crystal; system; method; remark; ΔE_B(O 1s, initial state) with respect to the pristine-film O average [eV]; initial-state ΔBE(O 1s) vs. the same atom without the defect [eV]
amorphous InZnO_x (In/Zn = 1/1); "O atom (bonded to 2 In and 1 Zn; 3.12 Å from the defect) at an O vacancy with one H 3.4 Å away (charge -1; as H on metal; the missing O was bonded to 3 In and 1 Zn; the metals nearest to the vacant site are Zn at 1.6 Å, In at 1.9 Å, In at 1.9 Å, In at 2.8 Å and In at 3.4 Å)"; DFT-r2SCAN; "not checked against measurements; a learned potential made the glass; it may ionize in a larger cell; metals trap two of the electrons, and in HSE06 such forms are almost never as stable as charge +1; without the cell's charged background, about 0.2 eV higher per unit of positive charge; with the core hole its sign may differ"; -0.43; -0.13
a-InGaZnO (In:Ga:Zn = 1:1:4); "O atom (bonded to 1 Ga and 2 Zn; 1.90 Å from the defect) at interstitial H (charge -1; as a hydroxyl; nearest metals Ga at 2.5 Å, Zn at 2.6 Å, Zn at 2.6 Å, Zn at 2.9 Å and Ga at 2.9 Å)"; DFT-r2SCAN; "not checked against measurements; a learned potential made the glass; it may ionize in a larger cell; metals trap two of the electrons, and in HSE06 such forms are almost never as stable as charge +1; without the cell's charged background, about 0.2 eV higher per unit of positive charge; with the core hole its sign may differ"; -0.26; 0.22
a-InGaZnO (In:Ga:Zn = 3:1:1); "O atom (bonded to 2 In and 1 Ga; 2.64 Å from the defect) at an O vacancy with one H 2.9 Å away (charge -1; as H on metal; the missing O was bonded to 2 In, 1 Ga and 1 Zn; the metals nearest to the vacant site are Ga at 1.4 Å, In at 2.0 Å, In at 2.2 Å, Zn at 2.4 Å and Ga at 3.2 Å)"; DFT-r2SCAN; "not checked against measurements; a learned potential made the glass; the structure isn't a minimum in HSE06; it may ionize in a larger cell; metals trap two of the electrons, and in HSE06 such forms are almost never as stable as charge +1; without the cell's charged background, about 0.2 eV higher per unit of positive charge; with the core hole its sign may differ"; -0.29; -0.38
a-InGaZnO (In:Ga:Zn = 3:2:1); "O atom (bonded to 2 In and 1 Zn; 3.25 Å from the defect) at interstitial H (charge -1; as a hydroxyl; nearest metals Ga at 2.4 Å, In at 2.8 Å, Zn at 2.9 Å, Zn at 3.0 Å and Ga at 3.6 Å)"; DFT-r2SCAN; "not checked against measurements; a learned potential made the glass; it may ionize in a larger cell; metals trap two of the electrons, and in HSE06 such forms are almost never as stable as charge +1; includes a lasting rearrangement of the glass; without the cell's charged background, about 0.2 eV higher per unit of positive charge; with the core hole its sign may differ"; -0.10; 0.10
amorphous In-Ga-Zn oxide (In:Ga:Zn = 4:1:1); "O atom (bonded to 2 In, 1 Ga and 1 Zn; 3.18 Å from the defect) at interstitial H (charge -1; as a hydroxyl; nearest metals In at 2.6 Å, In at 2.6 Å, In at 2.7 Å, Ga at 3.1 Å and In at 3.1 Å)"; DFT-r2SCAN; "not checked against measurements; a learned potential made the glass; metals trap two of the electrons, and in HSE06 such forms are almost never as stable as charge +1; includes a lasting rearrangement of the glass; without the cell's charged background, about 0.2 eV higher per unit of positive charge; with the core hole its sign may differ"; 0.12; 0.20
low-density amorphous structure of InGaZnO4 at 5.24 grams per cubic centimetre; "O atom (neighbours Ga at 1.78 Å (which has 4 O), Ga at 1.89 Å (4 O), Zn at 1.93 Å (4 O); 3.51 Å from the defect) at an O vacancy with one H 4.2 Å away (charge -1; as H on metal; the missing O was bonded to 2 In and 1 Zn; the metals nearest to the vacant site are In at 1.6 Å, In at 1.8 Å, Zn at 2.2 Å, Zn at 2.6 Å and In at 3.4 Å)"; DFT-r2SCAN; "not checked against measurements; a learned potential made the glass; metals trap two of the electrons, and in HSE06 such forms are almost never as stable as charge +1; without the cell's charged background, about 0.2 eV higher per unit of positive charge; with the core hole its sign may differ"; -0.41; -0.69
amorphous GaZnO_x (Ga/Zn = 1/1); "O atom (bonded to 1 Ga and 2 Zn; 2.89 Å from the defect) at interstitial H (charge -1; as H on metal; nearest metals Zn at 1.6 Å, Zn at 1.6 Å, Ga at 2.7 Å, Ga at 3.0 Å and Ga at 3.4 Å)"; DFT-r2SCAN; "not checked against measurements; a learned potential made the glass; usually not the lowest form at this charge; includes a lasting rearrangement of the glass; without the cell's charged background, about 0.2 eV higher per unit of positive charge; with the core hole its sign may differ"; -0.36; -0.06
a-InGaZnO (In:Ga:Zn = 1:3:6); "O atom (bonded to 2 Ga and 1 Zn; 3.25 Å from the defect) at an O vacancy (charge 0; the missing O was bonded to 1 Ga and 3 Zn; nearest metals Zn at 1.5 Å, Ga at 2.2 Å, Zn at 2.4 Å, Zn at 2.6 Å and Ga at 3.1 Å)"; DFT-r2SCAN; "not checked against measurements; a learned potential made the glass; it may ionize in a larger cell; with the core hole its sign may differ"; 0.22; -0.02
amorphous In-Zn oxide (In:Zn = 2:1); "O atom (bonded to 3 In and 1 Zn; 3.96 Å from the defect) at interstitial H (charge -1; as H on metal; nearest metals In at 1.9 Å, In at 1.9 Å, In at 2.5 Å, In at 3.1 Å and In at 3.4 Å)"; DFT-r2SCAN; "not checked against measurements; a learned potential made the glass; the structure isn't a minimum in HSE06; usually not the lowest form at this charge; includes a lasting rearrangement of the glass; without the cell's charged background, about 0.2 eV higher per unit of positive charge; with the core hole its sign may differ"; -0.12; 0.05
amorphous In-Ga oxide (In:Ga = 3:1); "O atom (neighbours Ga at 1.86 Å (which has 5 O), Ga at 1.87 Å (5 O), In at 2.18 Å (5 O); 3.97 Å from the defect) at interstitial H (charge -1; as H on metal; nearest metals In at 1.8 Å, In at 1.9 Å, Ga at 2.8 Å, In at 3.1 Å and In at 3.4 Å)"; DFT-r2SCAN; "not checked against measurements; a learned potential made the glass; usually not the lowest form at this charge; without the cell's charged background, about 0.2 eV higher per unit of positive charge; with the core hole its sign may differ"; -0.02; -0.57
a-InGaZnO (In:Ga:Zn = 2:3:1); "O atom (bonded to 4 In; 3.00 Å from the defect) at an O vacancy (charge 0; the missing O was bonded to 1 In and 2 Ga; nearest metals Ga at 1.7 Å, Ga at 1.8 Å, In at 2.6 Å, In at 3.2 Å and Zn at 3.5 Å)"; DFT-r2SCAN; "not checked against measurements; a learned potential made the glass; with the core hole its sign may differ"; 0.49; 0.12
amorphous In-Ga oxide (In:Ga = 1:5); "O atom (bonded to 3 Ga; 2.49 Å from the defect) at interstitial H (charge -1; as a hydroxyl; nearest metals Ga at 2.3 Å, Ga at 2.6 Å, In at 2.7 Å, Ga at 2.8 Å and Ga at 3.1 Å)"; DFT-r2SCAN; "not checked against measurements; a learned potential made the glass; metals trap two of the electrons, and in HSE06 such forms are almost never as stable as charge +1; without the cell's charged background, about 0.2 eV higher per unit of positive charge; with the core hole its sign may differ"; -0.31; 0.01